With r2SCAN meta-GGA, we obtain for Cu3SiSe4 (I-42m) a magnetic moment of 0.0 μB per atom.
Calculations on kesterite-type Cu2ZnGeS4 with r2SCAN meta-GGA yield a volume of 19 Å³ per atom.
With r2SCAN meta-GGA, we obtain for SrCa2WN4 (Pbca) a calculated band gap of 3.0 eV.
Calculations on Sc3PdAl3Ge2 (P-62m) with r2SCAN+rVV10 yield a volume of 17 Å³ per atom.
Calculations on YF3 (P-3c1) with an estimate of Ce³⁺'s light (r2SCAN+U ΔSCF and a learned potential's force constants, scaled to measurement) yield an estimated energy of Ce³⁺'s 5d-4f emission of 4.63 eV.
With r2SCAN meta-GGA, we obtain for YScO2 (R-3m) a formation energy of -3.2 eV per atom.
Calculations on TlCu3S3(110) (Pm-3n) with r2SCAN meta-GGA yield a surface energy of 0.4 J/m².
Calculations on Hf (Fm-3m) with r2SCAN meta-GGA yield a magnetic moment of 0.0 μB per atom.
With r2SCAN+rVV10, we obtain for BiScS2 (C2/c) a density of 5.41 g/cm³, an energy above competing phases of 42 meV/atom, a cohesive energy of 4.66 eV/atom and a states at Fermi level of 0.13 per eV per atom.
Calculations on V5Se4 (C2/m) with r2SCAN meta-GGA yield a bulk modulus of 61 GPa.
Calculations on InAsO3 (R3m) with r2SCAN, without spin-orbit coupling, at 300 K yield a density-of-states mass of the electrons of 0.49 mₑ and a density-of-states mass of the holes of 2.72 mₑ.
With r2SCAN meta-GGA, we obtain for YThIr2(001) (Amm2) an adsorption energy of H2O by r2SCAN of -0.93 eV, an adsorption energy of NH3 by r2SCAN of -0.93 eV and an adsorption energy of H2O less that of NH3 by r2SCAN of -0.006 eV.